Calculated properties

formula, system, functional, remark, result
"Hf–Pt pair (neutral atoms, isolated)", "lowest electronic state found, relative to the separate atoms", scalar-relativistic Hartree-Fock, not checked against measurements, interaction energy (1 Å apart) 284.4 eV
"Li–Mo pair (neutral atoms, isolated)", "lowest electronic state found, relative to the separate atoms", scalar-relativistic CCSD(T), "not checked against measurements; less sure, as one determinant describes the pair poorly", interaction energy (1.6 Å apart) 3.058 eV; interaction energy (1.8 Å apart) 1.155 eV; interaction energy (2 Å apart) 0.046 eV; interaction energy (2.2 Å apart) -0.581 eV; interaction energy (2.4 Å apart) -0.895 eV
"Co–Ag pair (neutral atoms, isolated)", "lowest electronic state found, relative to the separate atoms", scalar-relativistic ωB97M-V, not checked against measurements, interaction energy (2.2 Å apart) -0.914 eV
an isolated pair of neutral P and Co atoms, "lowest electronic state found, relative to the separate atoms", scalar-relativistic LDA, not checked against measurements, interaction energy (1.8 Å apart) -3.902 eV; interaction energy (2 Å apart) -3.982 eV
an isolated pair of neutral Al and Y atoms, "lowest electronic state found, relative to the separate atoms", scalar-relativistic CCSD(T), "not checked against measurements; less sure, as one determinant describes the pair poorly", interaction energy (2.4 Å apart) -0.627 eV
an isolated pair of neutral Ga and Ir atoms, "lowest electronic state found, relative to the separate atoms", scalar-relativistic Hartree-Fock, not checked against measurements, interaction energy (0.8 Å apart) 475.3 eV; interaction energy (0.9 Å apart) 289.6 eV
an isolated pair of neutral Ge and Mo atoms, "lowest electronic state found, relative to the separate atoms", scalar-relativistic r2SCAN, not checked against measurements, interaction energy (0.7 Å apart) 620.3 eV; interaction energy (0.8 Å apart) 373.0 eV; interaction energy (0.9 Å apart) 234.7 eV; interaction energy (1 Å apart) 150.7 eV; interaction energy (1.1 Å apart) 97.57 eV; interaction energy (1.2 Å apart) 63.28 eV
"Mg–Sc pair (neutral atoms, isolated)", "lowest electronic state found, relative to the separate atoms", scalar-relativistic Hartree-Fock, not checked against measurements, interaction energy (0.45 Å apart) 819.6 eV; interaction energy (0.5 Å apart) 601.4 eV; interaction energy (0.6 Å apart) 348.2 eV; interaction energy (0.7 Å apart) 220.7 eV; interaction energy (0.8 Å apart) 150.0 eV; interaction energy (0.9 Å apart) 105.8 eV